First-principles data

Hf5TaC6 [C2/m, monoclinic], Pd at infinite dilution / r²SCAN (remark: it replaces C; with a chemical potential of -1.38 eV for the replaced atom) / solution energy referenced to the solute's elemental chemical potential: 2.72 eV
D019 Fe3Sn [P63/mmc], dilute Ca solute / r²SCAN (remark: it replaces Sn; with a chemical potential of 0.0 eV for the replaced atom) / solution energy referenced to the solute's elemental chemical potential: 1.18 eV
Ag (silver), Ba at infinite dilution / r²SCAN (remark: it replaces Ag) / solution energy referenced to the solute's elemental chemical potential: 1.02 eV / heat of solution ΔH_sol at the solubility limit: 2.07 eV / volume change: 25.9 Å³ per solute atom / E_bind of the solute with its most strongly bound neighboring vacancy: 0.81 eV
Zr4CuP [P4/mcc, tetragonal], Sc at infinite dilution / r²SCAN (remark: it replaces Zr; with a chemical potential of -0.06 eV for the replaced atom) / solution energy referenced to the solute's elemental chemical potential: 0.14 eV
α-diplatinum silicide, Se at infinite dilution / r²SCAN (remark: it replaces Si; with a chemical potential of -1.88 eV for the replaced atom) / solution energy referenced to the solute's elemental chemical potential: 1.64 eV
CsCl-type ruthenium aluminide, Te at infinite dilution / r²SCAN (remark: it replaces Al; with a chemical potential of -1.42 eV for the replaced atom) / solution energy referenced to the solute's elemental chemical potential: 0.06 eV
HfCoSi [Pnma, orthorhombic], Ga at infinite dilution / r²SCAN (remark: it replaces Si; with a chemical potential of -1.59 eV for the replaced atom) / solution energy referenced to the solute's elemental chemical potential: -0.50 eV
Mn (manganese) [I-43m, cubic], Sc at infinite dilution / r²SCAN (remark: it replaces Mn) / solution energy referenced to the solute's elemental chemical potential: -0.59 eV / volume change: 6.9 Å³ per solute atom / magnetic moment m of the solute: 0.3 μ_B
Cu7Ag [Fm-3m, cubic], Al at infinite dilution / r²SCAN (remark: it replaces Ag; with a chemical potential of 0.0 eV for the replaced atom) / solution energy referenced to the solute's elemental chemical potential: -1.28 eV
CrNiP [Pnma, orthorhombic], Al at infinite dilution / r²SCAN (remark: it replaces P; with a chemical potential of -1.84 eV for the replaced atom) / solution energy referenced to the solute's elemental chemical potential: -0.16 eV
NiPt3Si4 [P21/m], dilute As solute / r²SCAN (remark: it replaces Si; with a chemical potential of -0.37 eV for the replaced atom) / solution energy referenced to the solute's elemental chemical potential: 0.40 eV
rock salt titanium carbide, Ge at infinite dilution / r²SCAN (remark: it replaces C; with a chemical potential of -0.93 eV for the replaced atom) / solution energy referenced to the solute's elemental chemical potential: 2.68 eV